DFT results

With DFT-r2SCAN, we obtain for Ni substituting for Ga in AgCd2GaS4 [Pmn21] (1 in 4) a cell spin magnetic moment of 3 Bohr magnetons and a largest local magnetic moment (spin contribution) of 1.539 Bohr magnetons.
With DFT-PBEsol, we obtain for Mg5 Ni3 O8 [R-3m, No. 166] a largest local magnetic moment (spin contribution) of 1.529 Bohr magnetons.
Calculations on Ag replacing In in In1 Nb6 Ta1 [Pm-3, No. 200] (on 1 of 4 sublattice sites) with MACE-MPA-0 (machine-learned potential) yield a ΔE_sub of 0.8 eV.
With DFT-PBEsol, we obtain for Fe substituting for Si (site 4 of 4) in SiO2 [P1] (1 in 8) a lattice parameter along the a axis of 4.977 Å, a b-axis length of 6.783 Å, a c-axis lattice parameter of 7.193 Å, an average distance from the impurity site to the 4 nearest atoms of 1.767 Å and a volume change per atom of 1.043 %.
With PBEsol+U, we obtain for Mg2 Ni1 O2 S2 [Cmmm, No. 65] an electronic DOS in a window of about ±0.4 eV centered on the Fermi energy of 0.227 states/eV per atom, an electron spin polarization in an energy window around E_F of -1.25 % and a largest local magnetic moment (spin contribution) of 1.537 Bohr magnetons.
With DFT-r2SCAN, we obtain for the (001) face of Hf1 Li2 Na2 O4 [C2/m, No. 12] (t_film = 12.2 Å) a surface energy γ of 0.5 J/m².
Calculations on the (100) face of Li3 O4 U1 [I4/mmm, No. 139] (t_film = 4.4 Å) with DFT-HSE06 yield a calculated band gap of 3.1 eV.
Calculations on a neutral Au-on-Pd antisite in CrPd2Au [P4/mmm] (32-atom cell) with BEEF-vdW yield an electronic DOS in a window of about ±0.4 eV centered on the Fermi energy of 0.896 states/eV per atom, an electron spin polarization in an energy window around E_F of 67.81 %, a cell spin magnetic moment of 28.83 Bohr magnetons and a largest local magnetic moment (spin contribution) of 3.416 Bohr magnetons.